Crystal	Symmetry	Case	Theory	Remark	Result
α-Al2O3	-	complex of a carbon-on-oxygen substitution and a gallium-on-aluminum substitution (C_O–Ga_Al), charge +1, spin 1/2, about C1 symmetry, nucleus: Ga with 5 O at 1.89 to 2.11 Å and 1 C at 2.01 Å, part of the defect, 2.01 Å from the atom with the most spin	HSE06	this charge is never the stable one; the isotropic part lacks core polarization	smallest-magnitude principal value of the ⁶⁹Ga hyperfine tensor 133 MHz; gallium-69 hyperfine parameter along the principal axis of second-strongest coupling 135 MHz; ⁶⁹Ga A-tensor eigenvalue of largest magnitude 184 MHz
bilayer of a-HfO2 on top of a-InGa3Zn2O8	-	In atom (bonded to 3 O at 2.04 to 2.13 Å and 1 N at 2.31 Å; bonded to the added N; 5.9 Å into the amorphous InGa3Zn2O8 from the other interface) at an O vacancy with added N (charge +1; 6.7 Å into the amorphous InGa3Zn2O8 from the interface) in a stack	PBEsol ΔSCF on HSE06 geometries	atoms' shifts narrowly missed their lab check; one small model of the interface; includes a wider rearrangement of the stack	ΔEB(In 3d) relative to the same atom in the defect-free system 0.05 eV; initial-state In 3d binding energy shift relative to the same atom in the defect-free structure 0.15 eV; final-state relaxation contribution to the In 3d BE shift vs. the same atom with no defect -0.10 eV
gaseous Cr(C7H8)(C7H5N) (C7H8 has SMILES Cc1ccccc1, C7H5N has SMILES N#Cc1ccccc1)	-	from the crystal with space group Pbca, 8 formula units per primitive cell	r2SCAN on an unrelaxed geometry taken from a crystal	-	energy difference E(S = 1) minus E(S = 0) 132 kJ/mol; energy difference E(S = 2) minus E(S = 0) 345 kJ/mol
OOH adsorbed on Ru(0001) precovered with 2.9 PF3 per nm²	-	1.02 nm² cell	optB88-vdW//rev-vdW-DF2	the same calculation in rev-vdW-DF2 missed its lab check on clean surfaces; an adsorbed state may be short-lived; a bond is so stretched that an adsorbate may be little more than its pieces; includes a transfer of charge that depends on the cell, and is probably overstated	weakening of adsorption relative to the clean surface (positive if weaker) -0.03 eV
α-cristobalite SiO2(101) with 4.9 single silanols per nm²	-	band of the O-H stretch of hydrogen-bonded OH bonded to Si (one mode per cell) at the reacting site after the step O-H* + Hf(NEt2)4 → O-Hf(NEt2)3* + HNEt2, 1.6 nm² cell	rev-vdW-DF2	such values missed their lab check in r2SCAN+rVV10; the product may have lower forms	harmonic normal-mode frequency 2482 cm-1
InP (F-43m) with 6.25% of the In atoms replaced by Sc (1.2×10²¹ cm⁻³)	-	periodic doping, neutral charge state, lattice vectors held at pristine r2SCAN+rVV10 values, SOC off	LAK on r2SCAN geometries	not checked against measurements	mean energy of the lowest Sc d resonance in the conduction band relative to the VBM 2.63 eV; lower band edge of the lowest Sc d resonance in the conduction band, referenced to the valence band maximum 2.28 eV; lowest Sc d conduction-band resonance, upper edge above the VBM 3.75 eV; filling of the lowest Sc d level in the conduction band 0.0 %; scandium share of the lowest Sc d band in the conduction band 54 %
a shorted capacitor of polar (Pca21) HfO2 (111) between Ru(0001) electrodes	-	8 cation planes thick, hcp Ru strained to fit the film, abrupt single-domain model, polarization counted from cubic fluorite, planes counted from the interface that the polarization points away from	r2SCAN+rVV10	not checked against measurements	mean Bader charge per cation in cation plane 7 2.66 e; mean Bader charge per cation in cation plane 8 2.51 e
O vacancy with added H near the amorphous SiO2/amorphous InGaZnO4 interface	-	within non-crystalline SiO2, 5.6 Å from interface no. 2	HSE06	one site in one model	M_tot (spin) for charge state 0 1 μB; nearest-neighbor distance of the H atom, to Si, charge state 0 1.442 Å; IAO charge of the H atom, charge state 0 -0.16 e; max. Hirshfeld spin per atom (Si, q = 0) 0.70 μB
a-Zr2Al2O7	-	one N2 molecule, lowest-energy solute site in one amorphous cell, centred 2.17 Å from the nearest atom of the solute-free host, minimum solute–host separation r(N–Zr) = 2.47 Å	r2SCAN on r2SCAN+rVV10 geometries	not checked against measurements; a learned potential made the glass; bonds of the glass change; for the intact gas, which may also react with the glass	solution energy E_sol (gas-phase reference, negative = bound) 1.47 eV
o-HfO2	Pca21, No. 29	complex of a zirconium-on-hafnium substitution and an oxygen-site vacancy (Zr_Hf–V_O), charge +1, spin 1/2, on the O site with 3 Hf at a mean 2.10 Å, about C1 symmetry, nucleus: Zr with 6 O at 2.11 to 2.21 Å, part of the defect and with the most spin	r2SCAN on HSE06 geometries	the isotropic part is numerically unsure by about 3 MHz; the electron may be partly the host's own; the isotropic part lacks core polarization; in a test radical the isotropic part was over 25% off the all-electron value	isotropic component of the ⁹¹Zr hyperfine tensor -120 MHz
amorphous In2O3	-	metal with a share of the trapped electrons at an O vacancy holding one H (charge -1; with two electrons trapped on metals)	LAK on r2SCAN geometries	such values missed their lab check, which had only other elements; a learned potential made the glass; most sites may ionize in a larger cell; some sites aren't minima in HSE06; some sites include a lasting rearrangement of the glass; most sites are probably less stable than at charge +1	mean absolute ¹¹⁵In NQCC (C_Q) for 17 sites occupied by In 229 MHz; min. absolute ¹¹⁵In QCC (C_Q, 17 In sites) 90 MHz; ¹¹⁵In C_Q magnitude (max. of 17 In sites) 393 MHz; variability (1 SD) in the magnitude of the ¹¹⁵In QCC (C_Q) across 17 In-occupied sites 73 MHz; average magnitude of C_Q = e²qQ/h for ¹¹⁵In over the 3 sites with In–O coordination number 3 328 MHz; average magnitude of C_Q = e²qQ/h for ¹¹⁵In over the 8 sites with In–O coordination number 4 219 MHz
In-Ga-O in the amorphous phase (In:Ga at. ratio 1:2)	-	O atom (neighbours Ga at 1.78 Å (which has 4 O), In at 2.14 Å (4 O), In at 2.16 Å (6 O); 2.72 Å from the defect) at an O vacancy holding one H (charge -1; as H on metal; the missing O was bonded to 3 Ga; nearest metals Ga at 1.6 Å, In at 2.2 Å, Ga at 2.3 Å, Ga at 2.9 Å and Ga at 3.4 Å)	HSE06 ΔSCF on r2SCAN geometries	not checked against measurements; a learned potential made the glass; metals trap two of the electrons, and in HSE06 such forms are almost never as stable as charge +1; without the cell's charged background, about 0.2 eV higher per unit of positive charge	XPS chemical shift ΔEb of the O 1s level relative to its mean in the defect-free film -0.97 eV